DFT results

LAK on r2SCAN geometries run on a-InGaZnO (In:Ga:Zn = 2:2:1), Ga atom (bonded to 4 O; 2.76 Å from the defect) at interstitial H (charge -1; as a hydroxyl; nearest metals Ga at 2.3 Å, Ga at 2.8 Å, In at 2.9 Å, Zn at 2.9 Å and In at 3.3 Å) (remark: such values missed their lab check; a learned potential made the glass; metals trap two of the electrons, and in HSE06 such forms are almost never as stable as charge +1; includes a lasting rearrangement of the glass) finished: C_Q (e²qQ/h) of ⁷¹Ga = -14.9 MHz
rev-vdW-DF2 run on CH2CHCH* on Rh(111) finished: Bader charge on the adsorbate (net) = -0.20 e, adsorption-induced work function change at a coverage of one adsorbate per 1.01 nm² = -0.57 eV, highest harmonic vibrational frequency of the adsorbate = 3076 1/cm
B2GP-PLYP-D3(BJ)//ωB97X-D3(BJ) run on gas-phase dissociative electron attachment e⁻ + SnMe3(CH2SiMe3) → SnMe2(CH2SiMe3)⁻ + CH3 (remark: not checked against measurements) finished: thermochemical threshold at 0 K = 1.16 eV
rev-vdW-DF2 run on Mo/Si-terminated tetragonal MoSi2(110) with one Si atom 2.3 Å below the surface replaced by W (remark: this method missed its lab check on pure metals) finished: W-for-Si substitution energy vs. solid tungsten and silicon = 2.39 eV, segregation energy E_seg with respect to the same type of site at a depth of 4.5 Å (negative if this site is favoured) = -0.79 eV
transition-state theory on rev-vdW-DF2//r2SCAN+rVV10 run on amorphous SiO2 with 4.1×10¹⁴ OH/cm², reaction [CO2]H* + RuO4 → [CO2]ORuO2(OH)* at a full inhibitor layer of HCOOH (bound by HCOOH + OH* → CHO2* + H2O; 4.1 per nm²), 1.45 nm² periodic slab, gas held at 10 Pa (remark: not checked against measurements; an unconfirmed saddle; one patch of a glass that a learned potential made; the slab has a lower form; with estimated vibrations) finished: kB T² d ln k/dT for the reaction from the adsorbed state at 250 °C = 0.63 eV, log10 k_fwd (k_fwd in s⁻¹, adsorbed reactant) at 250 °C = 5.0, common logarithm of the rate coefficient for the reverse process (per second) at 250 °C = -7.1, log10 of the reactive sticking coefficient at 250 °C = -6.8
rev-vdW-DF2 run on HF adsorbate on the Al/Ni-terminated NiAl(110) facet finished: ΔE_ZPE upon adsorption = 0.02 eV, Bader charge on the adsorbate (net) = -0.13 e, adsorption-induced work function change at a coverage of one adsorbate per 0.94 nm² = 0.08 eV, highest harmonic vibrational frequency of the adsorbate = 3321 1/cm
LDA run on wurtzite GaN with Mg on 25% of the cation sites and Nb on 12.5% of the cation sites, stress-free, one quasi-random Ga30Mg12Nb6N48 cell, lowest unconstrained path found for polarization reversal in 48 formula units (remark: not checked against measurements) finished: energy barrier to polarisation reversal, ΔEb = 78.2 meV per formula unit
r2SCAN+rVV10//rev-vdW-DF2 run on reaction Ti(N(CH3)2)2N* + H* → Ti(N(CH3)2)N* + HN(CH3)2* on N/Ti-terminated TiN(100) (remark: this method puts whole depositions too far uphill) finished: reaction energy with each species adsorbed separately = 1.12 eV
transition-state theory on rev-vdW-DF2//r2SCAN+rVV10 run on bare Ru(0001) surface, trimethoxy(propyl)silane adsorbed, 1.01 nm² periodic slab, gas held at 10 Pa (remark: this method missed its lab check on desorption) finished: log10 of the equilibrium fractional coverage by the intact molecule at 250 °C, ignoring reactions = -2.7
r²SCAN run on cubic scandia in Ia-3, cubic, oxygen-site nitrogen neighboring a missing scandium atom (N_O–v_Sc), charge +2, C1 symmetry, local vibrational mode: the 3rd highest of 3 finished: fraction of the mode's kinetic energy on one O atom 1.27 Å from the defect N atom = 0.42, fraction of the mode's kinetic energy on one O atom 1.26 Å from the defect N atom = 0.40, fraction of the mode's kinetic energy localized on the defect's N atom = 0.17
r2SCAN molecular dynamics run on bare Pt(111) surface, one impact of a neutral 4 eV Xe atom, approach at 45° from perpendicular, extrapolated incoming path passing two first-layer Pt atoms at 1.30 and 0.93 Å, target temperature 0 K, depth increasing inward from the highest host atom (remark: one trajectory, not a mean) finished: nearest-neighbor distance of the projectile at t = 160.2 fs = 2.34 Å, nearest-neighbor distance of the projectile at t = 172.2 fs = 2.39 Å, nearest-neighbor distance of the projectile at t = 250.2 fs = 3.15 Å, nearest-neighbor distance of the projectile at t = 286.2 fs = 3.34 Å, nearest-neighbor distance of the projectile at t = 322.2 fs = 3.63 Å, nearest-neighbor distance of the projectile at t = 394.2 fs = 4.42 Å
RPBE run on the (213) twin boundary in MnP-type NiSi (remark: not checked against measurements) finished: W_sep (work of separation) = 2.45 J/m^2
r2SCAN + Boltzmann transport with a constant relaxation time run on tetragonal SrRu2P2 in I4/mmm, tetragonal, r2SCAN-relaxed structure (remark: this method missed its lab check on Hall coefficients for a constant mean free path) finished: 295 K ordinary Hall coeff. (low field, B along a, − for electrons, + for holes) = 4.33 ×10⁻¹⁰ m³/C, low-field ordinary RH (295 K, H ∥ c) = -6.54 ×10⁻¹⁰ m³/C, ordinary ⟨RH⟩ (295 K, B → 0, orientation average) = 0.710 ×10⁻¹⁰ m³/C
r²SCAN run on beta-Ga2O3 in C2/m, C on O's site, charge +4, on the O site with 3 Ga at 1.84 to 1.94 Å finished: net Bader charge of one oxygen atom located 3.4 Å from the centre of the defect = -1.28 e, Bader charge on a single Ga atom at 3.6 Å from the defect centre, the lower of 2 distinct values there = 1.90 e, net Bader charge of one gallium atom located 3.6 Å from the center of the defect, for the higher-valued of 2 kinds of site there = 1.98 e, net Bader charge of one oxygen atom located 3.7 Å from the centre of the defect = -1.29 e, average Bader charge of 2 O atoms 3.8 Å from the defect center = -1.29 e, net Bader charge of one gallium atom located 3.8 Å from the centre of the defect = 1.97 e
r2SCAN+rVV10 run on phosphosilicate glass (P/Si molar ratio 0.125, simulated as Si32P4O74), one H2O molecule, saddle-point configuration at one model cell's migration bottleneck, inside a ring containing 9 Si, 2 P and 11 O, centre 1.54 Å from the nearest atom of the guest-free glass, minimum guest–host distance 1.61 Å (H–O) (remark: the glass is a bond-switching model) finished: harmonic vibrational frequency of the guest's 7th highest mode with the glass atoms frozen = 350 1/cm, harmonic vibrational frequency of the guest's 8th highest mode with the glass atoms frozen = 170 1/cm
optB88-vdW//r2SCAN+rVV10 run on amorphous Ta2O5 with 4.7×10¹⁴ OH/cm², reaction [C4H9S]* + MoCl5 → Cl* + [C4H9S]MoCl4 at a full inhibitor layer of butanethiol (bound by BuSH + OH* → C4H9S* + H2O; 3.1 per nm²), 1.27 nm² periodic slab model (remark: not checked against measurements; a higher saddle may lie on the way; from a constrained structure, not a true saddle; one patch of a glass that a learned potential made; other bonds change too; the products lie above the transition state; the slab has a lower form) finished: ΔETS (vs. separated reactants) = -1.32 eV
ωB97M-V//r2SCAN+rVV10 run on Pt(MeCp)Me3 adsorbed on hydroxylated bixbyite Y2O3(111), with 3.1 bridging OH per nm², coverage 0.52 per nm², intact (remark: not checked against measurements) finished: adsorption energy, defined as E(adsorbate/surface) − E(surface) − E(free adsorbate) = -1.01 eV
transition-state theory on rev-vdW-DF2//r2SCAN+rVV10 run on amorphous HfO2 with 6.7×10¹⁴ OH/cm², methoxo(methyl)bis(methylcyclopentadienyl)hafnium adsorbed on a full inhibitor layer of acetic acid (bound by AcOH + OH* → C2H3O2* + H2O; 6.7 per nm²), 1.19 nm² periodic slab model (remark: not checked against measurements; one patch of a glass that a learned potential made; with estimated vibrations) finished: activation energy of non-dissociative desorption at 250 °C (Arrhenius) = 0.67 eV, lg(k_des/s⁻¹), molecular desorption, T = 150 °C = 10.8, lg(k_des/s⁻¹), molecular desorption, T = 250 °C = 12.3
HSE06 run on C vacancy near the interface of SiO2 on 4H-SiC(11-20), 0.8 Å into the 4H-SiC from interface 2, at a site bonded to 1 O + 3 Si (remark: one site in one model; a metastable level; the defect moves or rebonds away from this site; this method missed its lab check; includes rebonding) finished: optical transition level for charge +1 → +2 above EV of 4H-SiC = 0.23 eV, relaxation energy after the vertical transition from charge +1 to +2 = 2.15 eV, mass-weighted distortion ΔQ (+2/+1) = 5.8 amu^½ Å
rev-vdW-DF2 run on reaction Sc(acac)2* → Sc(CH3C(O)CHC(CH2)O)(acac)* + H* on Al/Sc-terminated Al3Sc(111), acac: acetylacetonate (remark: this method puts whole depositions too far uphill) finished: reaction energy with each species adsorbed separately = -0.17 eV
DD-PBE0 on HSE06 geometries run on beta-silicon nitride in P63/m, hexagonal, silicon-site yttrium (Y_Si), charge +1, spin 1, about Cs symmetry, nucleus: N with 3 Si at 1.73 to 1.75 Å, 2.59 Å from the atom with the most spin finished: ¹⁴N Fermi contact hyperfine constant = 6.00 MHz, axial part b of the ¹⁴N hyperfine interaction (A∥ = a_iso + 2b) = 3.16 MHz, quadrupolar coupling constant CQ for nitrogen-14 = -1.80 MHz, integrated spin magnetization in the atom's Voronoi volume = 0.110 electrons
PW6B95-D3(BJ)//ωB97X-D3(BJ) run on product-side complex on the gas-phase abstraction pathway from WF6 + H to WF5 + HF, doublet state (remark: not checked against measurements; strong spin-orbit coupling is left out) finished: enthalpy relative to the separated reactants at 298 K = -110.7 kJ/mol
PBEsol on HSE06 geometries run on monoclinic IGZO (InGaZnO4) in P2/m, monoclinic, gallium-site chromium (Cr_Ga), Ga and Zn ordered in rows, charge +2, spin 1/2, about Cs symmetry, nucleus: Ga with 5 O at 1.86 to 2.10 Å, 3.33 Å from the atom with the most spin, mean of 2 alike (remark: the isotropic part lacks core polarization) finished: isotropic hyperfine parameter a(⁶⁹Ga) = 3.64 MHz, ⁶⁹Ga anisotropic hyperfine parameter b (A∥ = a + 2b) = 0.33 MHz
HSE06 on r2SCAN+rVV10 geometries run on freestanding (001)-oriented ZrO2 thin film 6 cation layers thick, cut from the ferroelectric orthorhombic Pca2_1 phase, spontaneous polarization along c, positive termination takes up 1 NH2⁻ and negative termination 1 H⁺, both per 27 Å² (remark: not checked against measurements; sensitive to the arrangement of H) finished: vacuum level step across the film (positive-polarization side minus negative-polarization side) = -1.34 eV